Calculated properties

BaSrIn4O8 (#6), at a pressure of 4 GPa | LMBJ | calculated direct gap E_g,dir 4.446 eV